Simulation summary

Crystal & Symmetry & System & Theory & Remark & ω_max(Γ) [cm-1] \\
\hline
tetragonal ordered TiCd0.75Hg0.25 & I4/mmm & - & MACE-MPA-0 (machine-learned potential) & without LO-TO splitting & 215 \\
Ti3Zn2Ga & P4/mmm & - & SevenNet-0 (machine-learned potential) & without LO-TO splitting & 227 \\
CaF2-type PtAl2 & - & uniaxial strain ∥ [001]: -3.6% & HSE12s & without LO-TO splitting & 334 \\
rhombohedral ordered Cd0.25Zn0.75O & R-3m & - & PBEsol & without LO-TO splitting & 501 \\